Simulation summary

Crystal	Symmetry	Theory	Volume [Å³/atom]
NbOsSb	F-43m	r²SCAN	20
Pb2HoSbO6	P21/c	r²SCAN	14